Simulation summary

Task: estimate the transition-state theory on HSE06-D3(BJ)//r2SCAN+rVV10 result for the reaction [C5H7O2]* + WF6 → F* + [C5H7O2]WF5 at a full inhibitor layer of acetylacetone (enol) (bound by Hacac + NH2* → C5H7O2* + NH3; 3.4 per nm²), less one molecule per cell, on amorphous Si3N4 with 4.3 NH2 and 4.3 NH per nm² (1.16 nm² cell, gas at 10 Pa) (remark: not checked against measurements; from a constrained structure, not a true saddle; its edge-sharing tetrahedra may be unusually reactive; one patch of a glass that a learned potential made; the slab has a lower form; with estimated vibrations).
Answer: log10 of the net rate per site in s⁻¹ at 250 °C, for this reaction in the absence of competing ones -22.0, log10 of the net rate per site in s⁻¹ at 400 °C, for this reaction in the absence of competing ones -16.9 and log10 of the net rate per site in s⁻¹ at 550 °C, for this reaction in the absence of competing ones -13.6

Task: estimate the transition-state theory on ωB97M-V//r2SCAN+rVV10 result for the reaction O-H* + GeCl4 → O-GeCl3* + HCl on methyl-functionalized amorphous SiO$_{2}$ (model of SiOCH) with 2.8 Si-CH$_{3}$/nm² and 1.4 OH/nm² (supercell area 1.45 nm², p$_{gas}$ = 10 Pa) (remark: r2SCAN+rVV10 missed its lab check on sticking probabilities; one patch of a glass that a learned potential made; the slab may have a lower form).
Answer: log10 of the net rate per site in s⁻¹ at 150 °C, for this reaction in the absence of competing ones -8.6, log10 of the net rate per site in s⁻¹ at 250 °C, for this reaction in the absence of competing ones -7.0, log10 of the net rate per site in s⁻¹ at 350 °C, for this reaction in the absence of competing ones -6.0 and log10 of the net rate per site in s⁻¹ at 450 °C, for this reaction in the absence of competing ones -5.2